Calculations on the fifth transition state in the aqueous cleavage of the Ge-O bond of Ge(OH)F2-OGe(OH)3 (a cluster model of GeO2) by HF2⁻ (3 further explicit waters, etchant at 1 mol/L, associative path; at this point: H transfer) with ωB97M-V/SMD//B3LYP-D4 yield a Ge-O Wiberg bond order (bond to the leaving group) of 0.46, an intrinsic atomic orbital (IAO) charge on the Ge center of 1.82 e and a partial charge on the leaving oxygen from intrinsic atomic orbital analysis of -0.86 e.

With ωB97M-V/SMD//B3LYP-D4, we obtain for the second saddle point along the reaction path for Ge–O bond rupture by H3PO4 in water-solvated Ge(OH)3-OGe(OH)3 (cluster model for GeO2) (6 further explicit waters, etchant at 1 mol/L, associative path; at this point: H transfer) a Ge-O Wiberg bond order (bond to the leaving group) of 0.47, an intrinsic atomic orbital (IAO) charge on the Ge center of 1.74 e and a partial charge on the leaving oxygen from intrinsic atomic orbital analysis of -0.85 e.